Simulation summary

[r2SCAN] amorphous In-Zn-O with In:Zn = 1:3, O atom (bonded to 2 In and 2 Zn; to 3 In and 2 Zn without the defect; 2.88 Å from the defect) at an O vacancy (charge 0; the missing O was bonded to 1 In and 3 Zn; nearest metals Zn at 1.7 Å, Zn at 1.9 Å, In at 2.2 Å, Zn at 2.4 Å and Zn at 3.1 Å) (remark: not checked against measurements; a learned potential made the glass; it may ionize in a larger cell; with the core hole its sign may differ): initial-state O 1s core-level binding energy shift relative to the O average in the defect-free film = 0.39 eV, O 1s BE shift (initial state only, same atom, defective minus pristine) = 0.24 eV
[binary-encounter-Bethe (BEB) theory on Hartree-Fock orbitals with an ωB97M-V threshold] gaseous AuMe(C2H4), name: (ethylene)(methyl)gold (remark: not checked against measurements; Hartree-Fock's electronic state may differ from DFT's): total ionisation cross section σ_ion for 70 eV electrons = 14.1 Å², total ionisation cross section σ_ion for 100 eV electrons = 13.8 Å², total ionisation cross section σ_ion for 200 eV electrons = 11.1 Å², total ionisation cross section σ_ion for 500 eV electrons = 6.65 Å², total ionisation cross section σ_ion for 1000 eV electrons = 4.06 Å²
[transition-state theory on ωB97M(2)//PBE0-D3(BJ)] gas-phase reaction BEt3 + HF → BEt2F + C2H6 (remark: not checked against measurements; the barrier from the reactants' complex may be much higher): log10 of the reaction frequency per molecule (s⁻¹) in 100 Pa of co-reactant at 200 °C = -6.0, log10 of the reaction frequency per molecule (s⁻¹) in 100 Pa of co-reactant at 300 °C = -4.4, log10 of the reaction frequency per molecule (s⁻¹) in 100 Pa of co-reactant at 400 °C = -3.3
[RPBE//rev-vdW-DF2] W adatom bearing a cyclic CCHCHCHCH ligand on W(110) (remark: the same calculation in rev-vdW-DF2 missed its lab check): formation energy relative to W(s), CH4(g) and H2(g) = 6.90 eV
[PBEsol] zinc blende Al0.83Sc0.17N with Lu on 16.7% of the cation sites, stress-free, one quasi-random Al32Sc8Lu8N48 cell (remark: not checked against measurements): energy difference from the wurtzite phase, E − E_wurtzite = 99.5 meV per formula unit
[r²SCAN+rVV10] N2H4 on hydroxylated α-Al2O3(0001) with 15.3 bridging OH per nm², adsorbed as the whole molecule, 0.73 per square nanometre: d_min(H···O) for N-H···O hydrogen bonds donated by the adsorbate = 1.91 Å, largest N-H bond length change upon adsorption = 0.010 Å, largest change in N–N bond distance upon adsorption = -0.001 Å
[transition-state theory on optB88-vdW//r²SCAN+rVV10] bare Ru(0001) surface, bis(ethylcyclopentadienyl)ruthenium adsorbed on a full inhibitor layer of thiophene (bound by thiophene → C4H4S*; 2.5 per nm²), less one molecule per cell,, cell footprint 1.57 nm² (remark: not checked against measurements; with estimated vibrations): Arrhenius activation energy for molecular desorption (250 °C) = 1.17 eV, log10 of the first-order rate constant for molecular desorption in s⁻¹ at 150 °C = 4.2, log10 of the first-order rate constant for molecular desorption in s⁻¹ at 250 °C = 6.9, log10 of the first-order rate constant for molecular desorption in s⁻¹ at 350 °C = 8.7
[r2SCAN] amorphous In-Ga-Zn oxide (In:Ga:Zn = 1:3:2), O atom (bonded to 2 Ga and 2 Zn; 3.59 Å from the defect) at an O vacancy (charge 0; the missing O was bonded to 2 In and 1 Ga; nearest metals In at 1.6 Å, Ga at 1.9 Å, In at 2.0 Å, Ga at 3.2 Å and Ga at 3.2 Å) (remark: such values missed their lab check; a learned potential made the glass): ¹⁷O quadrupolar coupling constant C_Q = -2.18 MHz, electric field gradient asymmetry parameter = 0.41